We ran MS-B86bl on RbAg3Mg4Sb4 in I4mm (remark: doubtful: the cell and its end members may not have kept one structure) and found that its mixing energy relative to RbMgSb and AgMgSb in the P4/nmm structure is 59.70 meV/atom.
We ran MS-B86bl on RbAgMg2Sb2 in P4mm (remark: doubtful: the cell and its end members may not have kept one structure) and found that its mixing energy relative to RbMgSb and AgMgSb in the P4/nmm structure is 37.62 meV/atom.